Computed values

Within DFT-r2SCAN, the (101) facet of tetragonal Fe6Co [I4/mmm, no. 139] (8.3 Å film) is found to have a total magnetic moment per atom of 2.71 Bohr magnetons per atom.
Within r2SCAN+SOC, Cu at the Au position in orthorhombic LaYAuSi3 [Fmmm, no. 69] (1 in 4) (remark: doubtful: it includes the strain energy of another functional's geometry) is found to have a substitution energy of 0.60 eV.
Within r2SCAN+SOC, the (010) facet of monoclinic Ba2Ir2BGe2 [C2/m, no. 12] (4.3 Å film) (remark: doubtful: it includes the strain energy of another functional's geometry) is found to have a surface energy γ of 1.06 J m⁻².
Within DFT-r2SCAN, Hg at the In position in CuAu-type copper indium disulfide (1 in 8) is found to have a unit cell dimension a of 3.929 Å, a unit-cell edge length c of 5.503 Å, an average distance from the dopant site to its 4 nearest neighbors of 2.548 Å and a ΔV_atom/V_atom of 0.100 %.